rVV10 predicts that Cu5SbTe2 in I4/mmm, tetragonal has a lowest optical phonon at the zone centre (negative if imaginary) of 42.79 cm⁻¹.

PET-OMAD-S (machine-learned potential) predicts that MoTaAs2 in Imm2, orthorhombic has a volume of 16.4 Å³/atom.